Calculated properties

PBEsol ΔSCF on r2SCAN+rVV10 geometries run on (101) surface of α-cristobalite SiO2 with a single-silanol density of 4.9 nm⁻², surface O atom (bonded to H and Si, and to Mg of the adsorbate; level with the adsorbate-free surface's top heavy atom) beside the adsorbed product of the step O-Mg(EtCp)* + O3 → O-Mg(EtCpO3)* (earlier: Mg(EtCp)2 binds at O-H and loses EtCp as EtCpH), coverage 0.61 per nm² (remark: its lab check passed, but had no case like this; the product may have lower forms) finished: O 1s BE (vs. E_vac of the adsorbate-free surface, one-point calibration to experiment) = 539.69 eV, O 1s binding energy shift relative to the substrate peak = 1.75 eV
ωB97M-V/SMD//B3LYP-D4 run on HF-mediated cleavage, with HCl, of the Si–O bond in the SiO_xN_y cluster Si(NH2)3–OSiH3 in aqueous solution, 3 further explicit waters, etchant at 1 mol/L, its parts already together, associative path (remark: this method missed its lab check) finished: relative Gibbs energy of the pre-reactive complex (25 °C, separated reactants as zero) = -39.8 kJ/mol, first transition-state free energy referenced to the reactants at infinite separation (silicon–fluorine bond formation, 25 °C) = -19.1 kJ/mol, relative free energy ΔG of the adduct IM1 at 25 °C (separated reactants taken as zero) = -107.8 kJ/mol, free energy of the second transition state (formation of the Si–O bond) relative to the isolated reactants at 25 °C = -79.2 kJ/mol, Gibbs free energy of the second intermediate (adduct) relative to the separated reactants at 25 °C = -89.9 kJ/mol, ΔG(separated reactants → adduct IM3) at 25 °C = -80.2 kJ/mol
PBEsol on HSE06 geometries run on zinc-blende gallium monophosphide (F-43m), Pd-for-Ga substitution (Pd(Ga)), charge 0, spin 3/2, about Td symmetry, nucleus: Pd with 4 P at 2.36 Å, part of the defect and with the most spin (remark: transition-metal guests' couplings missed their lab check; the ground state is unsure; the orbital term is left out, and may be large) finished: b(¹⁰⁵Pd) [A∥ = a + 2b] = 0.00 MHz
DFT-HSE06 run on O_i defect in amorphous In-Zn oxide, cation ratio In:Zn = 1:1, at a site where it rests at charge 0 as a peroxide ion, with O bonded to In at 2.19 Å, In at 2.23 Å, In at 2.30 Å, and O bonded to Zn at 1.99 Å, In at 2.27 Å, Fermi level at the conduction band minimum, against ½O2 (remark: a learned potential made the glass; not checked against measurements, and a related check on crystals missed; one site in one model; includes a lasting rearrangement of the glass) finished: formation energy of the defect in the -2 charge state = -0.51 eV
harmonic transition-state theory on optB88-vdW//rev-vdW-DF2 run on dissociation of CH3CH2CHC* into CH3CHCHC* and H* on the Si-terminated HfSi(210) surface (lattice parameters b < c < a) (remark: the same calculation in rev-vdW-DF2 missed its lab check on barriers) finished: log10(kf/s⁻¹) at 200 °C = 7.8, log10(kf/s⁻¹) at 300 °C = 8.6, log10(kf/s⁻¹) at 400 °C = 9.2, base-10 logarithm of the per-site reverse rate constant in s⁻¹ at 300 °C and unit coverages = 8.2
optB88-vdW//rev-vdW-DF2 run on F adatom on F-precovered (14.9 per nm²), Al-terminated RuAl(100), 1.07 nm² cell (remark: the same calculation in rev-vdW-DF2 missed its lab check on clean surfaces; the surface itself rearranges; the layer rearranges into a higher form than its reference, and a lower one may exist) finished: adsorption energy E_ads (negative = bound) = -4.84 eV, weakening of adsorption relative to the clean surface (positive if weaker) = 1.13 eV
LAK on r2SCAN geometries run on amorphous phase of In-Ga-Zn-O with 5:1:6 cation stoichiometry, H atom (neighbours Zn at 1.58 Å (which has 3 O), In at 2.00 Å (4 O); nearest O at 2.45 and 2.76 Å) at an O vacancy holding one H (charge 0; as H on metal; the missing O was bonded to 2 In and 2 Zn; nearest metals In at 1.7 Å, In at 2.1 Å, Zn at 2.5 Å, Zn at 2.7 Å and Zn at 2.9 Å) (remark: a learned potential made the glass; it may ionize in a larger cell; this form is never the stable one in HSE06) finished: integrated s spin density within the atom's PAW sphere = 0.016 electrons
LAK on r2SCAN geometries run on amorphous GaZnO_x (Ga/Zn = 2/1), Ga atom (bonded to 4 O; 3.70 Å from the defect) at an O vacancy (charge 0; the missing O was bonded to 2 Ga and 1 Zn; nearest metals Ga at 1.4 Å, Zn at 1.7 Å, Ga at 1.8 Å, Zn at 3.3 Å and Ga at 3.5 Å) (remark: such values missed their lab check; a learned potential made the glass) finished: C_Q(⁷¹Ga) = 7.7 MHz